r2SCAN gives the (110) MgAgSn surface [F4̄3m] (13.7 Å film) a mean nearest-neighbour distance of 2.771 Å, a slab thickness between the outermost nuclei of 11.65 Å and a minimum nearest-neighbour distance of 2.736 Å. r2SCAN predicts that Pd₃Ni₂ [C2/c] has a near-E_F spin polarization of -72.34 % and a largest on-site spin moment of 1.066 Bohr magnetons. HSE06 predicts that the (010) surface of InGaPSb [Cm] (6.3 Å film) has a calculated direct band gap of 1.063 eV. HSE06 predicts that the (101) Mg₂Pd surface [I4/mcm] (6.3 Å film) has a calculated VBM–CBM gap of 0.00 eV.